First-principles data

With GGA-PBEsol, we obtain for the CdTaVO6 (010) surface in Cm (3.7 Å film) a surface formation energy of 0.69 J/m². Calculations on the orthorhombic CrVO4 (110) surface (13.9 Å film) with PET-OMat-S (machine-learned potential) yield a surface formation energy of 1.64 J/m². With r²SCAN+rVV10, we obtain for the ThCr2Si2-type BaRh2As2 (101) surface (11.5 Å film) (remark: doubtful: it includes the strain energy of another functional's geometry) a surface formation energy of 1.06 J/m². With SCAN, we obtain for the Mg2PBr (11-20) surface in R3m (8.5 Å film) (remark: doubtful: it includes the strain energy of another functional's geometry) a surface formation energy of 0.39 J/m². Calculations on the (101) surface of CuO in P42/mmc (10.1 Å film) with GGA-PBEsol yield a surface formation energy of 0.75 J/m². Calculations on the (10-10) surface of hexagonal ReB2 in P63/mmc (7.6 Å film) with PET-OMat-S (machine-learned potential) yield a surface formation energy of 3.10 J/m². With r²SCAN, we obtain for the (100) surface of Ni4As3Bi in Imm2 (9.2 Å film) (remark: doubtful: it includes the strain energy of another functional's geometry) a surface formation energy of 0.80 J/m². Experimentally, TiO2 (brookite, Pbca) has a mean surface energy of 1 J/m² (calorimetry). Calculations on the brookite TiO2 (010) surface in Pbca (4.6 Å film) with r²SCAN yield a surface formation energy of 0.90 J/m².